* Ag8SbAs3 (Amm2): DFT (PBE) volume 19.8 Å³/atom
* MnCo5Pd2 (P3m1): DFT-LDA (remark: doubtful) density of states within about 0.2 eV of the Fermi level 1.179 states/eV per atom, spin polarisation near the Fermi level -18.60 %, largest spin moment on one atom 1.722 μB
* Li₂AuSn (F4̄3m, no. 216): r2SCAN meta-GGA density of states within about 0.2 eV of the Fermi level 0.246 states/eV per atom, mean Fermi velocity 10.85 10⁵ m/s
* marcasite-type iron diphosphide: r2SCAN meta-GGA mean electron effective mass 1.28 m_e